| compound | space group | system | functional | remark | substitution energy [eV] |
|---|---|---|---|---|---|
| Y₂Rh₅P₂ | P4/mmm, no. 123 | Se at the P position, substituted fraction x = 1/8 | HSE06 | - | 1.26 |
| A15 Nb₃Ge | - | Ni at the Nb position, substituted fraction x = 1/24 | WC | doubtful: it includes the strain energy of another functional's geometry | -0.08 |
| Na2SnF6 | P-31m | Hg substituting for Na, 1 in 6 | LDA | doubtful: it includes the strain energy of another functional's geometry | 5.13 |
| La₆AuGa | C2/m, no. 12 | Zn at the Ga position, substituted fraction x = 1/4 | HSE06 | doubtful: the cells may differ in a second way, such as a distortion that only some of them made, so their differences needn't come from the stated change | 0.49 |
| In₂AlAs₃ | C222₁, no. 20 | Ge at the As position (next to 2 Al and 2 In), substituted fraction x = 1/12 | rev-vdW-DF2 | - | 1.35 |
| PbSnSSe | P2/m, no. 10 | In at the Pb position (next to 4 S and 2 Se), substituted fraction x = 1/8 | r2SCAN | doubtful: the cells may differ in a second way, such as a distortion that only some of them made, so their differences needn't come from the stated change | 0.22 |
| D019 MoIr₃ | - | Si at the Ir position, substituted fraction x = 1/18 | SevenNet-0 (machine-learned potential) | - | -0.47 |
| alpha-AgGaO2 | R-3m | Al substituting for Ag, 1 in 7 | LDA | doubtful: it includes the strain energy of another functional's geometry | -1.19 |
| AgCuZnSnSe4 | I-4 | Ge substituting for Sn, 1 in 4 | r2SCAN | - | 0.44 |
| La₃Co₂Ge₄ | C2/m, no. 12 | As at the Ge position (3-fold site), substituted fraction x = 1/12 | PET-OMat-S (machine-learned potential) | - | -0.63 |
| SrAu₂ZnGa | I4̄m2, no. 119 | Cd at the Ga position, substituted fraction x = 1/5 | PET-OMat-S (machine-learned potential) | - | 0.17 |
| PdPtNi₂Ge₂ | P4mm, no. 99 | Au at the Pd position, substituted fraction x = 1/4 | MACE-MPA-0 (machine-learned potential) | - | 1.20 |
| Ga₆Te₅Se | - | Sn at the Ga position (site 2 of 6) in a sheet, substituted fraction x = 1/18 | MACE-MPA-0 (machine-learned potential) | - | 0.59 |
| Sc₅SbSe₄ | C2/m, no. 12 | Te at the Se position (site 1 of 2), substituted fraction x = 1/12 | HSE06 | - | 0.93 |
| PdNiGe | P4/nmm | Mn substituting for Ni, 1 in 8 | rev-vdW-DF2 | doubtful: it includes the strain energy of another functional's geometry | 1.06 |
| NbIrCo₂ | P4/mmm, no. 123 | Ni at the Co position, substituted fraction x = 1/16 | PBEsol | - | -0.11 |